With rev-vdW-DF2, we obtain for HBr adsorbed on bare Re(0001) (coverage 0.95 per nm², reacted: split into Br (on Re) and H (on Re), 1 Br-H bond opened) (remark: the same calculation in r2SCAN+rVV10 missed its lab check; other products may be lower) a ΔE_ads, reactive, from the gas phase (exothermic < 0) of -2.67 eV.
With RPBE-D3//r2SCAN+rVV10, we obtain for hydroxylated monoclinic HfO2(001) (7.6 bridging OH per nm²) with adsorbed MoF6 (coverage 0.95 per nm², reacted: split into MoOF5 (with O from the surface, on Hf) and F (on Hf), 1 Mo-F bond opened) (remark: not checked against measurements; other products may be lower) a ΔE_ads, reactive, from the gas phase (exothermic < 0) of -2.54 eV.